r²SCAN+rVV10 predicts that 2D Sn2STe (SnS prototype), top Sn+S, bottom Sn+Te (single-domain polarization reversal in a frozen cell, reaction coordinate s = path length in all-atom coordinates) (remark: not checked against measurements; the gap closes away from the polar form, so it's sensitive to the k-mesh) has an energy relative to the start at s = 0.16 Å of 20.2 meV per 4-atom cell, an energy relative to the start at s = 0.3 Å of 72.1 meV per 4-atom cell, an energy relative to the start at s = 0.44 Å of 128.2 meV per 4-atom cell, an energy relative to the start at s = 0.59 Å of 169.9 meV per 4-atom cell and an energy relative to the start at s = 0.75 Å of 183.8 meV per 4-atom cell.